Simulation summary

AsBaSb in Amm2, orthorhombic, under 3 GPa by r2SCAN (remark: doubtful) => density of states within about 0.2 eV of the Fermi energy 0.267 states/eV per atom
Li2CdSiSe3Te in Cm by PBEsol => average electronic part of the relative permittivity 6.365, long-wavelength refractive index n∞ averaged over polarisation directions 2.523
Ag2GeSc in P4/mmm, tetragonal by PBEsol => ρ 7.856 g/cm³, avg. NN distance rNN 2.817 Å, lattice constant a 3.984 Å, c 4.440 Å, avg. NN distance at the Ag site (12 neighbors) 2.927 Å
AuCd3Rh2Zn6 in I4mm, tetragonal by vdW-DF-C09 (remark: doubtful: it includes the strain energy of another functional's geometry) => enthalpy of mixing ΔH_mix from the P4/mmm end members RhAu2Zn3 and RhCd2Zn3 -11.57 meV/atom